[our DFT code (r²SCAN)] HfN on 2.2 nm HfO2 and 0.7 nm SiO2, oxygen plane with 3 C: threshold voltage (Vt) = 0.147 V, common logarithm of the gate leakage current per unit area = -4.98 A/cm², effective work function φ_eff = 4.36 eV
[VASP (PBE)] dielectric stack of 1.8 nm HfO₂ over 0.4 nm SiO₂ topped with MoC and containing 1 capping-plane aluminum and 3 oxygen-plane nitrogen atoms: threshold voltage (Vt) = 0.112 V, common logarithm of the gate leakage current per unit area = -1.30 A/cm², effective work function φ_eff = 4.30 eV
[our DFT code (PBE)] dielectric stack of 2.4 nm HfO₂ over 0.7 nm SiO₂ topped with WC and containing 1 capping-plane scandium and 3 oxygen-plane nitrogen atoms: threshold voltage (Vt) = 0.311 V, common logarithm of the gate leakage current per unit area = -6.71 A/cm², effective work function φ_eff = 4.52 eV, ideal work of adhesion = 6.96 J/m2
[VASP (PBE)] TaC on 2.5 nm HfO2 and 0.5 nm SiO2, oxygen plane with 3 C, second plane with 2 N: threshold voltage (Vt) = 0.136 V, common logarithm of the gate leakage current per unit area = -5.10 A/cm², sheet carrier concentration in the channel = 9.23 10¹²/cm², effective work function φ_eff = 4.34 eV
[our DFT code (r²SCAN)] NbN gate on 1.8-nm-thick HfO₂ and 1-nm-thick SiO₂ with 1 scandium atom(s) in the capping plane, 3 nitrogen atom(s) in the oxygen plane and 2 vacant site(s) in the second plane: threshold voltage (Vt) = -0.0245 V, common logarithm of the gate leakage current per unit area = -4.23 A/cm², effective work function φ_eff = 4.20 eV
[VASP (PBE)] TiN/HfO₂ (1.8 nm)/SiO₂ (0.7 nm) stack with 1 Al and 2 Zr in the cap plane, 3 vacancies in the oxygen plane, 4 vacancies in the contact plane and 2 O in the second plane: threshold voltage (Vt) = -0.158 V, common logarithm of the gate leakage current per unit area = -1.95 A/cm², effective work function φ_eff = 4.05 eV
[our DFT code (r²SCAN)] TiC electrode on a HfO₂/SiO₂ gate dielectric (2.1 nm/0.7 nm) with 3 oxygen-plane and 4 contact-plane vacancies and the second plane containing 3 nitrogen and 1 oxygen: threshold voltage (Vt) = -0.386 V, common logarithm of the gate leakage current per unit area = -2.11 A/cm², sheet carrier concentration in the channel = 17.0 10¹²/cm², effective work function φ_eff = 3.82 eV